DFT results

MgNi2Ge2O8 (space group P-3c1); PBE+U; largest spin moment on one atom 2.100 μB
MnFeCo3Ni3 (space group P-4m2), at 12 GPa; SCAN; theoretical band gap 0.00 eV